Simulation summary

When NiPt₂ [I4₁/amd] is calculated with r2SCAN+rVV10, the near-Fermi-level density of states (DOS, window half-width ≈ 0.4 eV) is 1.117 states/eV per atom, the spin polarisation near the Fermi level is -48.52 % and the max. atomic spin moment ms is 0.973 μB.
We ran LDA on a neutral iridium vacancy (VIr) in B₃Ir [P6₃/mmc] (cell size N_atoms = 32) and found that its near-Fermi-level density of states (DOS, window half-width ≈ 0.4 eV) is 0.320 states/eV per atom.
We ran PBEsol on La3Y2Sn3 [P63/mcm] and found that its near-Fermi-level density of states (DOS, window half-width ≈ 0.4 eV) is 1.018 states/eV per atom.
When Re substituting for Cu in T′-La2CuO4 [I4/mmm] (1 in 5) is calculated with vdW-DF2, the near-Fermi-level density of states (DOS, window half-width ≈ 0.4 eV) is 0.187 states/eV per atom, the spin polarisation near the Fermi level is 30.85 %, the total magnetization of the cell is 0.839 μB and the max. atomic spin moment ms is 0.534 μB.
We ran vdW-DF-C09 on Se substituting for S in Lu2FeS4 [Fd-3m] (1 in 16) and found that its near-Fermi-level density of states (DOS, window half-width ≈ 0.4 eV) is 0.489 states/eV per atom, its spin polarisation near the Fermi level is -97.54 %, its total magnetization of the cell is 16 μB and its max. atomic spin moment ms is 3.368 μB.
We ran r²SCAN on a substitutional yttrium impurity at the tungsten site (YW) in δ-NW [P6̄m2] (1/18 substitution) (remark: doubtful: the cells may differ in a second way, such as a distortion that only some of them made, so their differences needn't come from the stated change) and found that its near-Fermi-level density of states (DOS, window half-width ≈ 0.4 eV) is 0.397 states/eV per atom.
We ran HSE06 on a substitutional palladium impurity at the rhodium site (PdRh) in Ir₄Rh [C2/m] (1/6 substitution) and found that its near-Fermi-level density of states (DOS, window half-width ≈ 0.4 eV) is 0.776 states/eV per atom.
When a neutral Pt vacancy (next to 2 Ag and 10 Pt) in Pt7Ag [Fm-3m] (32-atom cell) is calculated with r²SCAN, the near-Fermi-level density of states (DOS, window half-width ≈ 0.4 eV) is 1.129 states/eV per atom.
When MnPbSc [P4/nmm] is calculated with HSE06, the near-Fermi-level density of states (DOS, window half-width ≈ 0.4 eV) is 0.299 states/eV per atom, the spin polarisation near the Fermi level is -37.58 % and the max. atomic spin moment ms is 4.358 μB.
We ran OFR2 on a neutral Te vacancy in Hf6PtTe2 [P31m] (27-atom cell) and found that its near-Fermi-level density of states (DOS, window half-width ≈ 0.4 eV) is 0.724 states/eV per atom.
We ran r²SCAN on Co substituting for Ru in YRuP [P-62m] (1 in 9) and found that its near-Fermi-level density of states (DOS, window half-width ≈ 0.4 eV) is 0.348 states/eV per atom.
When a neutral zirconium vacancy (VZr) (site 1 of 2) in AlGaZr₆ [P6̄m2] (cell size N_atoms = 24) is calculated with r2SCAN+SOC, the near-Fermi-level density of states (DOS, window half-width ≈ 0.4 eV) is 0.889 states/eV per atom.
When BaGa₂In₆ [P4/mmm] is calculated with HSE06 (remark: doubtful), the near-Fermi-level density of states (DOS, window half-width ≈ 0.4 eV) is 0.393 states/eV per atom.
When Hf₂OsTi [P4/mmm] is calculated with r²SCAN, the near-Fermi-level density of states (DOS, window half-width ≈ 0.4 eV) is 1.029 states/eV per atom.
We ran HSE06 on a substitutional tantalum impurity at the niobium site (TaNb) in Al₄Nb₂Y [I4/mmm] (1/8 substitution) and found that its near-Fermi-level density of states (DOS, window half-width ≈ 0.4 eV) is 0.383 states/eV per atom.
When C₂PSbSc₄ [P6̄m2] is calculated with r2SCAN-L, the near-Fermi-level density of states (DOS, window half-width ≈ 0.4 eV) is 0.236 states/eV per atom.